Q: What does r2SCAN+U give for Cs$_2$ZnV$_3$F$_{12}$ (cesium zinc vanadium fluoride) (R$\bar{3}$m)?
A: The number of 5p electrons per cesium atom in filled states is 6.0, the centre of gravity of the occupied Cs 5p states with respect to the Fermi energy is -9.26 eV, the number of 3d electrons per zinc atom in filled states is 10, the centre of gravity of the occupied Zn 3d states with respect to the Fermi energy is -6.29 eV, the number of 3d electrons per vanadium atom in filled states is 3.1 and the centre of gravity of the occupied V 3d states with respect to the Fermi energy is -2.82 eV.